Calculated properties

Crystal; Symmetry; Case; Method; Remark; Result
tetragonal NiIr2; I4/mmm; -; r2SCAN; -; "field gradient Vzz (Ir) 3.41 ×10²¹ V/m²; field gradient's asymmetry (Ir) 0.00"
monoclinic Sr2NbN3; C2/c; Nb interstitial, defect formation energy minimized over growth conditions; r2SCAN with HSE06 band edges; -; formation energy with Fermi level at valence band top (charge -1) 6.40 eV
rhombohedral Lu2(CN2)3; R-3c; evaluated at temperature T = 300 K; r2SCAN; -; "four phonon percent of heat carrying phonons scattering 9; tunnelling percent of conductivity 5"
Au (001) on top of orthorhombic perovskite-structured LaScO3 (010); -; -; r2SCAN+rVV10; this method failed a lab check: a work of adhesion's change between two substrates; "work of separation 0.66 J/m²; work of adhesion (at most twice the metal's surface energy) 0.66 J/m²; contact angle 119 degrees"
tetragonal MoPd6Au; P4/mmm; -; r2SCAN; -; "quadrupole coupling size (Au) 71.4 MHz; highest NQR line (Au) 35.7 MHz"
tetragonal LaCrFeP2; I-4m2; -; r2SCAN+SOC; -; "orbital moments (spins along c, Cr) 0.000 μB; orbital moments (spins along c, Fe) 0.050 μB; orbital moments (spins along a, Cr) 0.006 μB; orbital moments (spins along a, Fe) 0.051 μB"
La (001) on top of orthorhombic perovskite-structured LaScO3 (010); -; -; r2SCAN+rVV10; -; spacing 0.70 Å
orthorhombic Sr3Al2Si2; Immm; -; r2SCAN+SOC; The undoped crystal's own electrons and holes change the coefficient by 10 μV/K or more up to 10²¹ per cm³ at 300 K, up to 10²¹ at 600 K and up to 10²¹ at 900 K, and the second set's often at heavier doping and lower temperature too. Those values, of which some even have their sign reversed, hang on the overlap, and on giving electrons and holes the same relaxation time. r2SCAN can close a real gap. HSE06 gives these bands no gap; undoped Seebeck coefficient (b, 300 K) 9 μV/K
Na3PaF8; I4/mmm; -; GW (G0W0@r2SCAN); -; "theoretical least direct gap 8.96 eV; theoretical band gap with spin-orbit coupling 8.72 eV; theoretical least direct gap with spin-orbit coupling 8.74 eV"
monoclinic ZnAu2F8; P21/c; S replacing F, site multiplicity 4, Wyckoff letter e, coordinates 0.44 0.7 0.28; r2SCAN with HSE06 band edges; -; transition level above valence band (+2/+1) 0.22 eV
orthorhombic Mg3WN4; Pmn21; W-on-N antisite, 2a site at (0, 0.83, 0.14); r2SCAN with HSE06 band edges; further charges may be stable; "transition level above valence band (+2/+1) 2.57 eV; transition level below conduction band (+2/+1) 2.26 eV; transition level below conduction band (-1/-2) 0.67 eV"
Ca2FeO4; I4/mmm; -; r2SCAN; -; "Curie temperature 293 K; mean field temperature 998 K; Curie Weiss temperature 998 K"
rhombohedral KZn2(BO3)Br2; R32; hole transport; HSE06+SOC; -; "Seebeck coefficient at 300 K (doping 1e+18 per cm³) 596 μV/K; Seebeck coefficient at 300 K (doping 1e+19 per cm³) 398 μV/K; Seebeck coefficient at 300 K (doping 1e+20 per cm³) 211 μV/K; Seebeck coefficient at 300 K (doping 1e+21 per cm³) 84 μV/K"
cubic Ni4N; Pm-3m; -; r2SCAN; -; "permittivity at 633 nm (ε1) -2.5; permittivity at 633 nm (ε2) 10"
tetragonal NbAs (001) on orthorhombic CoAsS (010); -; -; r2SCAN+rVV10; this method failed a lab check: work of separation; work of separation 1.47 J/m²
warwickite MgScO(BO3); -; n-type carriers; HSE06+SOC; -; "Seebeck coefficient at 300 K (doping 1e+18 per cm³) -618 μV/K; Seebeck coefficient at 300 K (doping 1e+19 per cm³) -421 μV/K; Seebeck coefficient at 300 K (doping 1e+20 per cm³) -228 μV/K; Seebeck coefficient at 300 K (doping 1e+21 per cm³) -66 μV/K"